MACE-MPA-0+D3(BJ) (machine-learned potential) predicts that Ba2AlTaO6 (Fm-3m) has a lowest optical phonon at the zone centre (negative if imaginary) of 137.0 cm⁻¹.

TASK gives Na2Ba2UO2S4 (P-1) (+2.4% uniaxial strain along [001]) a calculated band gap of 1.8 eV.

HSE06+D3(BJ) predicts that TaPtSSe3 (P3m1) has a calculated band gap of 0.0 eV.

PBEsol+DMFT predicts that tetragonal Mn2IrCo2PdAl2 (P4mm) has a largest lasting moment of a d shell in the paramagnet of 3.642 μB and a largest instantaneous moment of a d shell of 3.785 μB.

optB88-vdW gives monoclinic Sn3HfSSe7 (Cm) a volume of 27 Å³ per atom.

HISS gives triclinic PbFe4As10O22 (P-1) (-0.5% equibiaxial strain in (001)) (remark: not the ground state) a calculated band gap of 3.2 eV.

SOGGA11 predicts that orthorhombic Co3Si (Cmcm) has a net moment of 0.7 μB per atom.

PET-OMat-S (machine-learned potential) predicts that orthorhombic TaPt6Pb (Cmmm) (Cmmm atomic arrangement) has a shear modulus (Hill average) of 55.50 GPa, a Young's modulus (Hill average) of 152.1 GPa, a highest zone-centre vibration of the computed cell of 162.6 cm⁻¹, an energy relative to the P4/mmm order of 55.19 meV/atom, a Poisson's ratio (Hill average) of 0.370 and a longitudinal speed of sound in a polycrystal of 3.737 km/s.

GGA-PBEsol predicts that Ag10Te4SeS (C2) (at 1.5 GPa) has a calculated band gap of 0.0 eV.

G0W0+BSE predicts that monoclinic La2Zr2O7 (C2/m) has a refractive index at 589 nm with excitons of 2.002.

r2SCAN+D3(BJ) gives oxammite (C2H10N2O5) a mean electron mass of 1.79 electron masses.

r²SCAN gives tetragonal CeAu2Ga2 (I4/mmm) a density of states within about 0.2 eV of the Fermi level of 1.775 states/eV per atom, a spin polarisation near the Fermi level of 68.97 % and a largest spin moment on one atom of 0.775 μB.